First-principles data

Calculations on an O atom (bonded to 2 In and 1 Ga; 3.02 Å from the defect) at an O vacancy holding one H (charge +1; as H on metal; the missing O was bonded to 3 Ga; nearest metals Ga at 1.8 Å, Ga at 2.0 Å, Ga at 2.5 Å, Ga at 3.4 Å and In at 3.6 Å) in amorphous In-Ga-Zn-O (In:Ga:Zn = 1:4:1) with r²SCAN (remark: not checked against measurements; a learned potential made the glass; without the cell's charged background, about 0.2 eV higher per unit of positive charge; with the core hole its sign may differ) yield an initial-state O 1s core-level binding energy shift relative to the O average in the defect-free film of 0.11 eV and an initial-state chemical shift of the O 1s XPS binding energy from the same atom's defect-free value of 0.19 eV.
Calculations on an O atom (bonded to 4 Zn; 2.95 Å from the defect) at interstitial H (charge -1; as H on metal; nearest metals Zn at 1.7 Å, Zn at 1.8 Å, Zn at 1.9 Å, Zn at 2.6 Å and Zn at 3.3 Å) in amorphous GaZnO_x (Ga/Zn = 1/2) with r²SCAN (remark: not checked against measurements; a learned potential made the glass; usually not the lowest form at this charge; without the cell's charged background, about 0.2 eV higher per unit of positive charge; with the core hole its sign may differ) yield an initial-state O 1s core-level binding energy shift relative to the O average in the defect-free film of -0.17 eV and an initial-state chemical shift of the O 1s XPS binding energy from the same atom's defect-free value of 0.00 eV.
Calculations on an O atom (bonded to 1 In and 2 Ga; 3.81 Å from the defect) at interstitial H (charge -1; as a hydroxyl; nearest metals Ga at 2.3 Å, Ga at 2.5 Å, In at 2.5 Å, In at 3.2 Å and In at 3.2 Å) in amorphous InGaO_x (In/Ga = 1/1) with r²SCAN (remark: not checked against measurements; a learned potential made the glass; metals trap two of the electrons, and in HSE06 such forms are almost never as stable as charge +1; includes a lasting rearrangement of the glass; without the cell's charged background, about 0.2 eV higher per unit of positive charge; with the core hole its sign may differ) yield an initial-state O 1s core-level binding energy shift relative to the O average in the defect-free film of -0.02 eV and an initial-state chemical shift of the O 1s XPS binding energy from the same atom's defect-free value of 0.04 eV.
Calculations on an O atom (bonded to 3 Ga; 2.81 Å from the defect) at an O vacancy (charge 0; the missing O was bonded to 2 Ga and 1 Zn; nearest metals Zn at 1.6 Å, Ga at 1.7 Å, Ga at 2.4 Å, Ga at 3.1 Å and Ga at 3.2 Å) in amorphous GaZnO_x (Ga/Zn = 2/1) with r²SCAN (remark: not checked against measurements; a learned potential made the glass; with the core hole its sign may differ) yield an initial-state O 1s core-level binding energy shift relative to the O average in the defect-free film of 0.15 eV and an initial-state chemical shift of the O 1s XPS binding energy from the same atom's defect-free value of -0.27 eV.
With r²SCAN, we obtain for an O atom (bonded to 1 In, 1 Ga and 1 Zn; 3.43 Å from the defect) at an O vacancy (charge 0; the missing O was bonded to 1 In and 2 Ga; nearest metals Ga at 1.5 Å, Ga at 1.7 Å, In at 2.7 Å, Ga at 3.3 Å and Zn at 3.6 Å) in amorphous In-Ga-Zn oxide (In:Ga:Zn = 3:2:1) (remark: not checked against measurements; a learned potential made the glass; with the core hole its sign may differ) an initial-state O 1s core-level binding energy shift relative to the O average in the defect-free film of 0.29 eV and an initial-state chemical shift of the O 1s XPS binding energy from the same atom's defect-free value of -0.10 eV.
With r²SCAN, we obtain for an O atom (bonded to 1 Ga and 2 Zn; 2.74 Å from the defect) at an O vacancy holding one H (charge +1; as H on metal; the missing O was bonded to 2 Ga and 1 Zn; nearest metals Ga at 1.5 Å, Ga at 2.1 Å, Zn at 2.3 Å, Ga at 3.3 Å and Ga at 3.4 Å) in amorphous GaZnO_x (Ga/Zn = 1/1) (remark: not checked against measurements; a learned potential made the glass; without the cell's charged background, about 0.2 eV higher per unit of positive charge; with the core hole its sign may differ) an initial-state O 1s core-level binding energy shift relative to the O average in the defect-free film of -0.33 eV and an initial-state chemical shift of the O 1s XPS binding energy from the same atom's defect-free value of 0.03 eV.
With r²SCAN, we obtain for an O atom (bonded to 1 In, 1 Ga and 2 Zn; to 1 In, 1 Ga and 1 Zn without the defect; 2.81 Å from the defect) at an O vacancy holding one H (charge -1; as H on metal; the missing O was bonded to 2 In, 1 Ga and 1 Zn; nearest metals In at 1.8 Å, In at 2.2 Å, Ga at 2.4 Å, Zn at 2.8 Å and Zn at 3.4 Å) in amorphous In-Ga-Zn-O (In:Ga:Zn = 2:1:3) (remark: not checked against measurements; a learned potential made the glass; it may ionize in a larger cell; metals trap two of the electrons, and in HSE06 such forms are almost never as stable as charge +1; includes a lasting rearrangement of the glass; without the cell's charged background, about 0.2 eV higher per unit of positive charge; with the core hole its sign may differ) an initial-state O 1s core-level binding energy shift relative to the O average in the defect-free film of -0.40 eV and an initial-state chemical shift of the O 1s XPS binding energy from the same atom's defect-free value of -0.12 eV.
Calculations on an O atom (bonded to 1 In and 3 Zn; 2.61 Å from the defect) at interstitial H (charge +1; as a hydroxyl; nearest metals Zn at 2.4 Å, Zn at 2.5 Å, In at 2.7 Å, In at 2.7 Å and Zn at 3.0 Å) in amorphous InZnO_x (In/Zn = 1/2) with r²SCAN (remark: not checked against measurements; a learned potential made the glass; without the cell's charged background, about 0.2 eV higher per unit of positive charge; with the core hole its sign may differ) yield an initial-state O 1s core-level binding energy shift relative to the O average in the defect-free film of 0.15 eV and an initial-state chemical shift of the O 1s XPS binding energy from the same atom's defect-free value of 0.05 eV.
With r²SCAN, we obtain for an O atom (bonded to 1 In and 2 Ga; 3.85 Å from the defect) at an O vacancy (charge +2; the missing O was bonded to 1 In and 2 Ga; nearest metals Ga at 1.7 Å, Ga at 2.0 Å, In at 2.5 Å, Ga at 3.0 Å and Ga at 3.0 Å) in amorphous InGaO_x (In/Ga = 1/2) (remark: not checked against measurements; a learned potential made the glass; without the cell's charged background, about 0.2 eV higher per unit of positive charge; with the core hole its sign may differ) an initial-state O 1s core-level binding energy shift relative to the O average in the defect-free film of -0.68 eV and an initial-state chemical shift of the O 1s XPS binding energy from the same atom's defect-free value of -0.12 eV.
Calculations on an O atom (bonded to 1 In and 2 Ga; 2.70 Å from the defect) at an O vacancy with one H 2.0 Å away (charge -1; as H on metal; the missing O was bonded to 1 In and 2 Ga; the metals nearest to the vacant site are In at 1.5 Å, Ga at 2.0 Å, Ga at 2.6 Å, Zn at 3.3 Å and Ga at 3.4 Å) in amorphous In-Ga-Zn-O (In:Ga:Zn = 2:3:1) with r²SCAN (remark: not checked against measurements; a learned potential made the glass; it may ionize in a larger cell; metals trap two of the electrons, and in HSE06 such forms are almost never as stable as charge +1; without the cell's charged background, about 0.2 eV higher per unit of positive charge; with the core hole its sign may differ) yield an initial-state O 1s core-level binding energy shift relative to the O average in the defect-free film of -0.16 eV and an initial-state chemical shift of the O 1s XPS binding energy from the same atom's defect-free value of 0.01 eV.
Calculations on an O atom (bonded to 3 Ga; 3.05 Å from the defect) at an O vacancy (charge 0; the missing O was bonded to 3 Ga; nearest metals Ga at 1.7 Å, Ga at 2.2 Å, Ga at 2.2 Å, Ga at 3.4 Å and Ga at 3.5 Å) in amorphous InGaO_x (In/Ga = 1/5) with r²SCAN (remark: not checked against measurements; a learned potential made the glass; includes a lasting rearrangement of the glass; with the core hole its sign may differ) yield an initial-state O 1s core-level binding energy shift relative to the O average in the defect-free film of -0.30 eV and an initial-state chemical shift of the O 1s XPS binding energy from the same atom's defect-free value of -0.18 eV.
With r²SCAN, we obtain for an O atom (bonded to 2 Ga and 1 Zn; 2.94 Å from the defect) at an O vacancy holding two H (charge +2; as one H on metal and a hydroxyl; the missing O was bonded to 3 Ga; nearest metals Ga at 1.9 Å, Ga at 2.0 Å, Ga at 2.1 Å, Zn at 3.0 Å and Ga at 3.1 Å) in amorphous GaZnO_x (Ga/Zn = 5/1) (remark: not checked against measurements; a learned potential made the glass; without the cell's charged background, about 0.2 eV higher per unit of positive charge; with the core hole its sign may differ) an initial-state O 1s core-level binding energy shift relative to the O average in the defect-free film of 0.08 eV and an initial-state chemical shift of the O 1s XPS binding energy from the same atom's defect-free value of 0.17 eV.
With r²SCAN, we obtain for an O atom (bonded to 1 In, 1 Ga and 1 Zn; 3.22 Å from the defect) at interstitial H (charge -1; as H on metal; nearest metals Zn at 1.6 Å, Zn at 1.7 Å, Zn at 2.9 Å, Zn at 3.1 Å and Zn at 3.2 Å) in amorphous In-Ga-Zn-O (In:Ga:Zn = 1:3:6) (remark: not checked against measurements; a learned potential made the glass; usually not the lowest form at this charge; includes a lasting rearrangement of the glass; without the cell's charged background, about 0.2 eV higher per unit of positive charge; with the core hole its sign may differ) an initial-state O 1s core-level binding energy shift relative to the O average in the defect-free film of -0.23 eV and an initial-state chemical shift of the O 1s XPS binding energy from the same atom's defect-free value of -0.27 eV.
Calculations on an O atom (bonded to 3 In and 1 Zn; 3.78 Å from the defect) at interstitial H (charge +1; as a hydroxyl; nearest metals In at 2.6 Å, In at 2.7 Å, In at 2.7 Å, Zn at 2.8 Å and In at 2.9 Å) in amorphous InZnO_x (In/Zn = 2/1) with r²SCAN (remark: not checked against measurements; a learned potential made the glass; includes a lasting rearrangement of the glass; without the cell's charged background, about 0.2 eV higher per unit of positive charge; with the core hole its sign may differ) yield an initial-state O 1s core-level binding energy shift relative to the O average in the defect-free film of -0.21 eV and an initial-state chemical shift of the O 1s XPS binding energy from the same atom's defect-free value of -0.01 eV.
With r²SCAN, we obtain for an O atom (bonded to 1 In, 1 Ga and 1 Zn; to 1 In, 1 Ga and 2 Zn without the defect; 2.33 Å from the defect) at an O vacancy with one H 2.3 Å away (charge -1; as H on metal; the missing O was bonded to 3 In and 1 Ga; the metals nearest to the vacant site are In at 1.9 Å, In at 1.9 Å, Ga at 2.1 Å, In at 2.6 Å and Ga at 3.6 Å) in InGaZnO4 with an amorphous structure (remark: not checked against measurements; a learned potential made the glass; it may ionize in a larger cell; metals trap two of the electrons, and in HSE06 such forms are almost never as stable as charge +1; without the cell's charged background, about 0.2 eV higher per unit of positive charge; with the core hole its sign may differ) an initial-state O 1s core-level binding energy shift relative to the O average in the defect-free film of 0.54 eV and an initial-state chemical shift of the O 1s XPS binding energy from the same atom's defect-free value of 0.17 eV.
Calculations on an O atom (bonded to 2 In and 1 Ga; 2.70 Å from the defect) at an O vacancy (charge 0; the missing O was bonded to 3 In; nearest metals In at 1.7 Å, In at 2.0 Å, In at 2.2 Å, In at 3.2 Å and In at 3.3 Å) in amorphous InGaO_x (In/Ga = 2/1) with r²SCAN (remark: not checked against measurements; a learned potential made the glass; with the core hole its sign may differ) yield an initial-state O 1s core-level binding energy shift relative to the O average in the defect-free film of 0.19 eV and an initial-state chemical shift of the O 1s XPS binding energy from the same atom's defect-free value of 0.25 eV.
With r²SCAN, we obtain for an O atom (bonded to 1 In, 2 Ga and 1 Zn; to 1 In, 1 Ga and 1 Zn without the defect; 3.71 Å from the defect) at interstitial H (charge -1; as a hydroxyl; nearest metals Ga at 2.4 Å, In at 2.5 Å, In at 2.6 Å, Ga at 2.9 Å and In at 3.1 Å) in amorphous In-Ga-Zn-O (In:Ga:Zn = 3:1:1) (remark: not checked against measurements; a learned potential made the glass; it may ionize in a larger cell; metals trap two of the electrons, and in HSE06 such forms are almost never as stable as charge +1; includes a lasting rearrangement of the glass; without the cell's charged background, about 0.2 eV higher per unit of positive charge; with the core hole its sign may differ) an initial-state O 1s core-level binding energy shift relative to the O average in the defect-free film of 0.63 eV and an initial-state chemical shift of the O 1s XPS binding energy from the same atom's defect-free value of 0.80 eV.
With r²SCAN, we obtain for an O atom (bonded to 3 Ga; 3.07 Å from the defect) at an O vacancy holding one H (charge +1; as H on metal; the missing O was bonded to 3 Ga; nearest metals Ga at 1.9 Å, Ga at 1.9 Å, Ga at 2.2 Å, Ga at 3.2 Å and Ga at 3.4 Å) in Ga2O3 with an amorphous structure (remark: not checked against measurements; a learned potential made the glass; without the cell's charged background, about 0.2 eV higher per unit of positive charge; with the core hole its sign may differ) an initial-state O 1s core-level binding energy shift relative to the O average in the defect-free film of -0.58 eV and an initial-state chemical shift of the O 1s XPS binding energy from the same atom's defect-free value of 0.04 eV.
With r²SCAN, we obtain for an O atom (bonded to 2 In and 1 Ga; 3.93 Å from the defect) at interstitial H (charge -1; as a hydroxyl; nearest metals Ga at 2.5 Å, Ga at 2.5 Å, In at 2.6 Å, In at 2.7 Å and In at 2.8 Å) in amorphous In-Ga-Zn-O (In:Ga:Zn = 4:1:1) (remark: not checked against measurements; a learned potential made the glass; the structure isn't a minimum in HSE06; metals trap two of the electrons, and in HSE06 such forms are almost never as stable as charge +1; without the cell's charged background, about 0.2 eV higher per unit of positive charge; with the core hole its sign may differ) an initial-state O 1s core-level binding energy shift relative to the O average in the defect-free film of 0.00 eV and an initial-state chemical shift of the O 1s XPS binding energy from the same atom's defect-free value of 0.33 eV.
Calculations on an O atom (bonded to 1 Ga and 3 Zn; 3.58 Å from the defect) at interstitial H (charge -1; as a hydroxyl; nearest metals Zn at 2.3 Å, Zn at 2.4 Å, Zn at 2.5 Å, Ga at 2.5 Å and Zn at 2.7 Å) in amorphous Ga-Zn oxide (Ga:Zn = 1:5) with r²SCAN (remark: not checked against measurements; a learned potential made the glass; metals trap two of the electrons, and in HSE06 such forms are almost never as stable as charge +1; includes a lasting rearrangement of the glass; without the cell's charged background, about 0.2 eV higher per unit of positive charge; with the core hole its sign may differ) yield an initial-state O 1s core-level binding energy shift relative to the O average in the defect-free film of 0.13 eV and an initial-state chemical shift of the O 1s XPS binding energy from the same atom's defect-free value of -0.17 eV.
With r²SCAN, we obtain for an O atom (bonded to 2 Ga and 1 Zn; 3.18 Å from the defect) at an O vacancy (charge +2; the missing O was bonded to 4 Zn; nearest metals Zn at 2.2 Å, Zn at 2.5 Å, Zn at 2.6 Å, Ga at 3.3 Å and Ga at 3.6 Å) in amorphous In-Ga-Zn-O (In:Ga:Zn = 1:1:2) (remark: not checked against measurements; a learned potential made the glass; without the cell's charged background, about 0.2 eV higher per unit of positive charge; with the core hole its sign may differ) an initial-state O 1s core-level binding energy shift relative to the O average in the defect-free film of 0.74 eV and an initial-state chemical shift of the O 1s XPS binding energy from the same atom's defect-free value of 0.18 eV.